Calculated properties

Formula; Symmetry; Theory; Result
Ba2MgAs2; Cmc21; r2SCAN+rVV10 and r2SCAN; "position of the strongest infrared absorption band 254 cm-1; infrared intensity I_IR of the strongest IR-active phonon 262 km/mol; infrared intensity sum 1442 km/mol; wavenumber of the highest-lying longitudinal polar phonon 277 cm-1"
Er1 Si1; Cmcm, #63; r²SCAN; "total e–ph coupling constant 0.27; percentage of the electron-phonon coupling constant λ from the three lowest branches 34 %; superconducting T_c without 4f moments 0.00 K; SC transition temperature including gap anisotropy in the absence of 4f moments 0.00 K; renormalized Sommerfeld coefficient γ_0(1 + λ_ep) 2.7 mJ/(K² mol of formula units); N(E_F) for both spins 0.44 per eV per atom"